DFT results

| compound | system | functional | result |
|---|---|---|---|
| wurtzite GaN with Be on 25% of the cation sites and Ge on 25% of the cation sites | stress-free, one quasi-random Ga24Be12Ge12N48 cell | r2SCAN+rVV10 | effective number of nearest neighbors of Ga 3.9; mean bond length of gallium atoms 1.929 Å; effective number of nearest neighbors of Be 3.8; mean bond length of beryllium atoms 1.794 Å; effective number of nearest neighbors of Ge 3.9; mean bond length of germanium atoms 1.866 Å |
| polar orthorhombic (Pca21) ZrO2 with Ga on 3.12% of the cation sites and V on 3.12% of the cation sites | stress-free, one quasi-random Zr30GaVO64 cell | r2SCAN+rVV10 | effective number of nearest neighbors of Ga 5.0; mean bond length of gallium atoms 1.990 Å; effective number of nearest neighbors of Zr 6.5; mean bond length of zirconium atoms 2.137 Å; effective number of nearest neighbors of V 4.8; mean bond length of vanadium atoms 1.841 Å |
| planar-constrained hexagonal h-GaN with 4.17% of the cations replaced by Ca and 4.17% by Ge | zero stress, one Ga44Ca2Ge2N48 special quasirandom structure (SQS) | r2SCAN+rVV10 | effective number of nearest neighbors of Ga 3.6; mean bond length of gallium atoms 1.947 Å; effective number of nearest neighbors of Ca 4.6; mean bond length of calcium atoms 2.238 Å; effective number of nearest neighbors of Ge 4.3; mean bond length of germanium atoms 1.939 Å |
| wurtzite GaN alloyed with Cr at 16.7% of the cation sites | zero stress, one Ga40Cr8N48 special quasirandom structure (SQS) | r2SCAN+rVV10 | effective number of nearest neighbors of Ga 4.0; mean bond length of gallium atoms 1.945 Å; effective number of nearest neighbors of Cr 4.0; mean bond length of chromium atoms 1.957 Å; effective number of nearest neighbors of N 4.0; mean bond length of nitrogen atoms 1.947 Å |
| rock salt GaN with Be on 8.33% of the cation sites and Ge on 8.33% of the cation sites | stress-free, one quasi-random Ga40Be4Ge4N48 cell | r2SCAN+rVV10 | effective number of nearest neighbors of Ga 5.8; mean bond length of gallium atoms 2.097 Å; effective number of nearest neighbors of Ge 5.9; mean bond length of germanium atoms 2.027 Å; effective number of nearest neighbors of Be 3.0; mean bond length of beryllium atoms 1.725 Å |